Calculated properties

formula, space group, method, bulk modulus [GPa]
InZr6N4, Cmcm, LDA, 200
D022 TaGa3, -, LDA, 152
BaDyFe4O7, P1, r2SCAN+U, 111
ZrRh3B, Pm-3m, r²SCAN, 236
ScIr2In, P4/mmm, r²SCAN, 191
SrSi, Immm, r2SCAN+rVV10, 46
HoSbTe3, R-3m, r2SCAN+rVV10, 29
Ti3Tc2Cd, P4/mmm, r²SCAN, 151
Mn5Ga3, Cmmm, r²SCAN, 78
Si2BAs, R3m, r²SCAN, 106
antiperovskite Mg3AsN, -, r²SCAN, 95
BaPd2Ga, Pnma, r2SCAN+rVV10, 72
Pt2In3, P-3m1, r2SCAN+rVV10, 135
AgSn8W7O32, P1, r²SCAN, 72
Mg2Si2AsP3, C2, r²SCAN, 75
Sc2ZnN, Cmcm, r²SCAN, 115